Simulation summary

methylated amorphous SiO2 (a model of SiOCH), with 2.8 Si-CH3 and 1.4 OH per nm², carrying the product of O-H* + Ru(dmbd)(CO)3 → O-Ru(CO)3(dmbd·H)*, reaction Ru(CO)3(dmbd·H)* + H2 → RuH(CO)3* + dmbd·H2, A = 1.45 nm² per cell by r2SCAN+rVV10 (remark: one patch of a glass that a learned potential made; the slab may have a lower form) → H-C distance at the transition state (a bond that the reaction forms) 1.55 Å, Ru-H distance at the transition state (a bond that the reaction forms) 1.70 Å, H-H distance at the transition state (a bond that the reaction breaks) 1.06 Å, Ru-C distance at the transition state (a bond that the reaction breaks) 2.36 Å, lower bound on the transition state's imaginary frequency 946 cm-1, zero-point correction to the transition-state energy (relative to the separated reactants) 0.09 eV
hydroxylated α-Al2O3(0001) with 15.3 bridging OH/nm², reaction O-H* + Hf(MeCp)2Me(OMe) → O-Hf(MeCp)2(OMe)* + CH4 (first ligand exchange), A = 1.37 nm² per surface cell by r2SCAN+rVV10 → H-C distance at the transition state (a bond that the reaction forms) 1.45 Å, Hf-O distance at the transition state (a bond that the reaction forms) 2.14 Å, O-H distance at the transition state (a bond that the reaction breaks) 1.25 Å, Hf-C distance at the transition state (a bond that the reaction breaks) 2.61 Å, lower bound on the transition state's imaginary frequency 1368 cm-1
hydroxylated monoclinic HfO2(-111) with 2.3 terminal and 2.3 bridging OH/nm², reaction O-H* + ZnEt2 → O-ZnEt* + C2H6 (first ligand exchange), A = 1.31 nm² per surface cell by r2SCAN+rVV10 → H-C distance at the transition state (a bond that the reaction forms) 1.42 Å, Zn-O distance at the transition state (a bond that the reaction forms) 1.98 Å, O-H distance at the transition state (a bond that the reaction breaks) 1.22 Å, Zn-C distance at the transition state (a bond that the reaction breaks) 2.13 Å, lower bound on the transition state's imaginary frequency 1070 cm-1
hydroxylated rutile SnO2 (110) surface with terminal and bridging OH densities of 4.7 and 4.7 nm⁻² respectively, reaction O-H* + O-GaMe2* → (O)2GaMe* + CH4 (later ligand exchange; following O-H* + GaMe3 → O-GaMe2* + CH4; the grafted Ga is bonded to one O and one OH of the surface), A = 1.29 nm² per surface cell by r2SCAN+rVV10 (remark: other bonds change too; sensitive to the slab's thickness) → H-C distance at the transition state (a bond that the reaction forms) 1.36 Å, O-H distance at the transition state (a bond that the reaction breaks) 1.32 Å, Ga-C distance at the transition state (a bond that the reaction breaks) 2.12 Å, lower bound on the transition state's imaginary frequency 1115 cm-1
amorphous InGaZnO4 with 6.9 OH per nm², reaction O-H* + O-ZnEt* → (O)2Zn* + C2H6 (later ligand exchange; following O-H* + ZnEt2 → O-ZnEt* + C2H6; the grafted Zn is bonded to two O of the surface), 1.16 nm² cell by r2SCAN+rVV10 (remark: one patch of a glass that a learned potential made) → H-C distance at the transition state (a bond that the reaction forms) 1.37 Å, Zn-O distance at the transition state (a bond that the reaction forms) 2.16 Å, O-H distance at the transition state (a bond that the reaction breaks) 1.31 Å, Zn-C distance at the transition state (a bond that the reaction breaks) 2.13 Å, lower bound on the transition state's imaginary frequency 1281 cm-1
Si(100)-2×1 saturated with coadsorbed OH and H (one pair per dimer, all OH on one side of the row), reaction O-H* + AlMe3 → O-AlMe2* + CH4 (first ligand exchange), in-plane supercell area of 1.18 nm² by r2SCAN+rVV10 → H-C distance at the transition state (a bond that the reaction forms) 1.53 Å, Al-O distance at the transition state (a bond that the reaction forms) 1.87 Å, O-H distance at the transition state (a bond that the reaction breaks) 1.15 Å, Al-C distance at the transition state (a bond that the reaction breaks) 2.10 Å, lower bound on the transition state's imaginary frequency 1056 cm-1
β-Si3N4 (0001) surface with NH2 and NH densities of 6.0 and 6.0 nm⁻², respectively, reaction N-H* + InMe3 → N-InMe2* + CH4 (first ligand exchange), A = 1.50 nm² per surface cell by r2SCAN+rVV10 → H-C distance at the transition state (a bond that the reaction forms) 1.44 Å, In-N distance at the transition state (a bond that the reaction forms) 2.21 Å, N-H distance at the transition state (a bond that the reaction breaks) 1.32 Å, In-C distance at the transition state (a bond that the reaction breaks) 2.48 Å, lower bound on the transition state's imaginary frequency 1453 cm-1